Computed values

Zr4AlC2Sb (P-6m2) | PET-MAD-S 1.6 (machine-learned potential) | G_H 89.03 GPa | Young's modulus (Voigt–Reuss–Hill average) 215.8 GPa | elastic stiffness constant C11 237.5 GPa | elastic stiffness constant C12 62.59 GPa | elastic stiffness constant C13 72.63 GPa | elastic stiffness constant C33 231.8 GPa
Ni7CuAg2Ca2 (Pm, No. 6) | SevenNet-0 (machine-learned potential) | G_H 40.18 GPa | Young's modulus (Voigt–Reuss–Hill average) 107.4 GPa | Γ-point frequency of the computational cell's topmost phonon branch 261.8 cm^-1 | ΔE_mix vs. F-43m CaAgCu4 and F-43m CaAgNi4 -0.891 meV atom⁻¹ | polycrystalline Poisson's ratio ν (Hill average) 0.337 | longitudinal acoustic velocity (polycrystalline average) 4.692 km/s
Ni4Mn2PtFe (Amm2, No. 38) | PET-OMat-S (machine-learned potential) | G_H 74.27 GPa | Young's modulus (Voigt–Reuss–Hill average) 190.4 GPa | Γ-point frequency of the computational cell's topmost phonon branch 272.0 cm^-1 | polycrystalline Poisson's ratio ν (Hill average) 0.282 | longitudinal acoustic velocity (polycrystalline average) 4.901 km/s | transverse acoustic velocity v_T in polycrystalline form 2.701 km/s
AgAu8Pd2 (C2/m, No. 12) | PET-OMat-S (machine-learned potential) | G_H 23.14 GPa | Young's modulus (Voigt–Reuss–Hill average) 65.69 GPa | polycrystalline Poisson's ratio ν (Hill average) 0.419 | longitudinal acoustic velocity (polycrystalline average) 3.177 km/s | transverse acoustic velocity v_T in polycrystalline form 1.185 km/s | Debye temperature from elastic constants 154.6 K
AlGaMgSeS2Te (P1, No. 1) | r2SCAN | G_H 21.47 GPa | Young's modulus (Voigt–Reuss–Hill average) 54.66 GPa | ΔE_mix vs. P1 MgGaAlSe3Te and P1 MgGaAlS3Te 2.078 meV atom⁻¹ | polycrystalline Poisson's ratio ν (Hill average) 0.273 | longitudinal acoustic velocity (polycrystalline average) 4.343 km/s | transverse acoustic velocity v_T in polycrystalline form 2.428 km/s
ZrTeSe (Cm) | MACE-MPA-0 (machine-learned potential) | G_H 24.40 GPa | Young's modulus (Voigt–Reuss–Hill average) 61.78 GPa | ΔE_mix vs. C2/m ZrTe2 and C2/m ZrSe2 25.75 meV atom⁻¹ | polycrystalline Poisson's ratio ν (Hill average) 0.266 | longitudinal acoustic velocity (polycrystalline average) 3.393 km/s | transverse acoustic velocity v_T in polycrystalline form 1.915 km/s
Cu2NiFe (P4mm, No. 99) | PET-OMat-S (machine-learned potential) | G_H 62.13 GPa | Young's modulus (Voigt–Reuss–Hill average) 163.9 GPa | elastic stiffness constant C11 261.2 GPa | elastic stiffness constant C12 63.53 GPa | elastic stiffness constant C13 126.9 GPa | elastic stiffness constant C33 199.1 GPa
MgZnPb6S8 (P-1) | PET-OMAD-S (machine-learned potential) | G_H 22.29 GPa | Young's modulus (Voigt–Reuss–Hill average) 57.04 GPa | Γ-point frequency of the computational cell's topmost phonon branch 254.6 cm^-1 | polycrystalline Poisson's ratio ν (Hill average) 0.280 | longitudinal acoustic velocity (polycrystalline average) 3.217 km/s | transverse acoustic velocity v_T in polycrystalline form 1.779 km/s
VTiO4 (I41md, No. 109) | SevenNet-l3i5 (machine-learned potential) | G_H 90.91 GPa | Young's modulus (Voigt–Reuss–Hill average) 240.2 GPa | Γ-point frequency of the computational cell's topmost phonon branch 765.5 cm^-1 | ΔE_mix vs. Pnnm VO2 and Pnnm TiO2 1.251 meV atom⁻¹ | polycrystalline Poisson's ratio ν (Hill average) 0.321 | longitudinal acoustic velocity (polycrystalline average) 8.966 km/s
Ru3Zr3Ge2Si (P-62m, No. 189) | MACE-MPA-0 (machine-learned potential) | G_H 87.17 GPa | Young's modulus (Voigt–Reuss–Hill average) 229.1 GPa | elastic stiffness constant C11 316.4 GPa | elastic stiffness constant C12 151.6 GPa | elastic stiffness constant C13 165.8 GPa | elastic stiffness constant C33 254.9 GPa
Ga2In3BAsSb5 (Pmm2) | PET-OMAD-S (machine-learned potential) | G_H 23.62 GPa | Young's modulus (Voigt–Reuss–Hill average) 61.38 GPa | Γ-point frequency of the computational cell's topmost phonon branch 494.6 cm^-1 | ΔE_mix vs. Pmm2 Ga2B4AsSb5 and Pmm2 Ga2In4AsSb5 52.49 meV atom⁻¹ | polycrystalline Poisson's ratio ν (Hill average) 0.299 | Vickers hardness H_V from an empirical formula 3.567 GPa
FePd3Cu (Cmcm) | EAM (force field) | G_H 48.75 GPa | Young's modulus (Voigt–Reuss–Hill average) 133.4 GPa | polycrystalline Poisson's ratio ν (Hill average) 0.368 | longitudinal acoustic velocity (polycrystalline average) 4.687 km/s | transverse acoustic velocity v_T in polycrystalline form 2.139 km/s | Debye temperature from elastic constants 300.2 K